Calculated properties

According to MS1, NaKInGaF6 (space group F-43m, cubic) (remark: doubtful: the cell and its end members may not have kept one structure) has a ΔE_mix vs. Fm-3m NaIn2GaF6 and Fm-3m NaK2GaF6 of 0.369 meV/atom.